| crystal | symmetry | functional | long-wavelength index of refraction | high-frequency dielectric constant ε<sub>∞</sub> | real part of the complex refractive index at 589 nm | long-wavelength Δn | birefringence Δn at 589 nm | constringence |
|---|---|---|---|---|---|---|---|---|
| Y<sub>2</sub>H<sub>2</sub>IBr<sub>3</sub> | P3m1, No. 156 | r2SCAN+rVV10 shifted to the HSE06 gap | 2.15 | 4.61 | 2.22 | 0.059 | 0.074 | 21 |